Calculated properties

- FeSrSbO₅ (space group C2/c): HSE06 formation energy -2.03 eV per atom
- ordered MgGeAs₀.₅P₁.₅ (space group C2): r2SCAN+rVV10 formation energy -0.38 eV per atom